{"compound": "a-InGaZnO4 obtained at a quenching rate of 270 K ps⁻¹", "system": "In atom (bonded to 5 O; to 4 O without the defect; 2.86 Å from the defect) at interstitial H (charge -1; as a hydroxyl; nearest metals Ga at 2.3 Å, Ga at 2.6 Å, In at 2.9 Å, Ga at 2.9 Å and Zn at 3.0 Å)", "method": "r2SCAN", "remark": "such values missed their lab check, which had only other elements; a learned potential made the glass; metals trap two of the electrons, and in HSE06 such forms are almost never as stable as charge +1; includes a lasting rearrangement of the glass", "¹¹⁵In quadrupolar coupling constant C_Q [MHz]": 194, "η (EFG)": 0.72}